First-principles data

DFT-r2SCAN run on Pt₇Si₄Y₃ (C2/m, no. 12) finished: σ_abs/V for a small spherical nanoparticle in water at λ = 400–700 nm = 14 μm²/μm³, σ_abs/V for a small spherical nanoparticle in water at λ = 700–1350 nm = 6.2 μm²/μm³
r2SCAN+rVV10 run on Br₄CdCsTl (P2₁/m, no. 11) finished: main component V_zz of the EFG tensor at Cd = -3.20 ×10²¹ V/m², η_Q(Cd) = 0.42
DFT-r2SCAN run on In₃Ni₂Y₂ (C2/m, no. 12) finished: DOS at the Fermi level = 0.80 per eV per atom
DFT-r2SCAN run on Ca₂GaGe₄Ir₃ (P-4m2, no. 115) finished: optical dielectric constant (real part, 633 nm) = -7.0, imaginary part of the relative permittivity at 633 nm = 12
DFT-r2SCAN run on C₂PZr₃ (P6₃/mmc, no. 194) finished: CIELAB lightness = 77, a* coordinate in CIELAB color space = -1, color parameter b* = 10, chroma (C*_ab) = 10
DFT-r2SCAN run on Ir₂NiSc₄ (R-3m, no. 166) finished: average Bader volume of Sc = 11.2 Å3, average Bader volume of Ni = 17.6 Å3, average Bader volume of Ir = 32.8 Å3
DFT-r2SCAN run on CoPdTa (Cmcm, no. 63) finished: absorptive part of the interband relative permittivity at 3 eV = 23, absorptive part of the interband relative permittivity at 5 eV = 12
r2SCAN+U run on BaCoGd₂O₅ (Immm, no. 71) finished: K_0 = 137 GPa